Compound & Symmetry & System & measured & Functional & Remark & Result \\
\hline
AlScZn$_3$S$_6$ & R3m & - & - & PET-OMAD-S+D3(BJ) (machine-learned potential) & - & formation energy from the elements -1.08 eV/atom \\
TaAgGa$_2$ & #123 & - & - & optB86b-vdW & - & N(E) within ~0.2 eV of E$_F$ 0.306 states/eV per atom \\
AgO$_2$F$_6$ & #2 & pressure: 1 GPa & - & rVV10 & - & net magnetization 0.11 Bohr magnetons per atom \\
La$_2$RhSe & #123 & - & - & MACE-MPA-0 (machine-learned potential) & - & lowest q = 0 optical phonon frequency ν$_{opt}$ (minus sign if imaginary) 32.61 cm⁻¹ \\
ZnB2O4 & Cccm & - & ZnB2O4 (phase not stated): refractive index 1.673 (at 589 nm, greatest principal value) & PBEsol & - & lowest q = 0 optical phonon frequency ν$_{opt}$ (minus sign if imaginary) -84.37 cm⁻¹; relative permittivity ε$_r$ (electronic contribution, averaged over directions) 3.591; directionally averaged long-wavelength refractive index 1.895 \\
B2NAs & P-4m2 & +1.6% uniaxial strain along [001], other dimensions held & - & PBEsol+D3 & - & calculated band gap E$_g$ 0.00 eV \\
Sc$_2$CuAuC & #123 & pressure: 4 GPa & - & PET-OMat-S (machine-learned potential) & - & atomic volume 15.4 Å³ per atom \\
SiSn & Pmna & - & - & r2SCAN+rVV10 & - & calculated band gap E$_g$ 0.00 eV \\
ordered MgSe$_{0.75}$Te$_{0.25}$ & #160 & - & - & PBEsol & - & elastic constant C$_{13}$ 30.10 GPa; elastic constant C$_{33}$ 71.94 GPa; elastic constant C$_{44}$ 11.65 GPa; ν (Hill average) 0.356; aggregate compressional wave velocity V$_P$ 4.259 km s⁻¹; polycrystalline shear wave velocity 2.012 km s⁻¹ \\
V6Mo & R-3 & +1.5% biaxial strain in the (0001) plane & - & r²SCAN & - & a-axis lattice constant 11.36 angstrom; unit-cell parameter c 2.572 angstrom; density 6.960 g/cm3; mean nearest-neighbour distance 2.569 angstrom; maximum first-shell bond length around vanadium 3.056 angstrom; out-of-plane strain normal to (0001) -2.115 % \\
L12 NiPt3 & Pm-3m & - & - & r²SCAN & doubtful & net magnetization 0.46 Bohr magnetons per atom \\
Cs$_2$Mg$_2$Si$_2$O$_7$ & #162 & - & - & PBEsol & - & formation energy from the elements -2.46 eV/atom \\
YRuO3 & Pnma & +2.4% biaxial strain in the (010) plane & - & PBEsol & - & lowest q = 0 optical phonon frequency ν$_{opt}$ (minus sign if imaginary) 91.07 cm⁻¹ \\
InCu & #194 & - & - & SOGGA & - & calculated band gap E$_g$ 0.00 eV \\
Li3TaSe4 & P-43m & - & - & PBEsol & - & K$_0$ 10 GPa \\
ordered Sn$_{0.25}$Si$_{0.75}$ & #63 & under biaxial strain of -2.25% in the (100) plane & - & TASK & - & N(E) within ~0.2 eV of E$_F$ 0.172 states/eV per atom \\
TiIrCoGe & #119 & under uniaxial strain of -1% in the [001] direction & - & PBEsol & without LO-TO splitting & ω$_{max}$(Γ) 292 cm⁻¹ \\
Mg$_6$CdO$_7$ & #139 & - & - & r²SCAN & - & hole effective mass m$_h$* harmonically averaged over directions 0.629 m_0 \\
TaWCu$_2$ & #6 & - & - & HSE03 & - & atomic volume 14.4 Å³ per atom \\
CuAl$_3$P$_2$Se$_2$ & #115 & - & - & r²SCAN & - & atomic volume 21.0 Å³ per atom \\
TaS & #194 & - & - & PBEsol & - & atomic volume 15.0 Å³ per atom \\
YSc3Hf4Ag4 & Cm & - & - & PBEsol & - & aggregate compressional wave velocity V$_P$ 3.910 km s⁻¹; polycrystalline shear wave velocity 1.995 km s⁻¹; Debye temperature from elastic constants 242.9 K \\
Pb$_2$ZnSSe$_2$ & #164 & - & - & TM & - & formation energy from the elements -0.49 eV/atom \\
Hf$_3$N & #167 & - & - & vdW-DF3-opt2 & - & calculated band gap E$_g$ 0.00 eV \\
BaTi$_2$Ir$_2$ & #139 & - & - & PBEsol & - & lowest q = 0 optical phonon frequency ν$_{opt}$ (minus sign if imaginary) 96.59 cm⁻¹ \\
Mg2YBiO6 & R3 & - & - & r2SCAN+rVV10 & - & calculated E$_g$^dir 2.541 eV \\
Ti$_4$CuZn & #123 & - & - & r²SCAN & - & a-axis lattice constant 2.952 angstrom; unit-cell parameter c 10.77 angstrom; density 5.671 g/cm3; mean nearest-neighbour distance 2.723 angstrom; average distance from Cu to its 12 nearest neighbors 2.779 angstrom \\
Zn$_2$SnSe$_4$ & #82 & pressure: 1.5 GPa & - & PBEsol & doubtful & relative permittivity ε$_r$ (electronic contribution, averaged over directions) 9.199; directionally averaged long-wavelength refractive index 3.033 \\
Ca2Pb3O8 & C2/m & at 10 GPa & - & HSE06 & - & calculated band gap E$_g$ 2.78 eV \\
InGaB$_2$As$_3$Sb & #8 & - & - & PBEsol & - & atomic volume 19.9 Å³ per atom \\
AuRhIn$_2$ & #123 & keeping the IrRhIn$_2$ lattice & - & LDA & - & calculated band gap E$_g$ 0.00 eV \\
BaPtSb$_2$ & #10 & keeping the BaPtAs$_2$ lattice & - & HISS+SOC & - & N(E) within ~0.2 eV of E$_F$ 0.116 states/eV per atom \\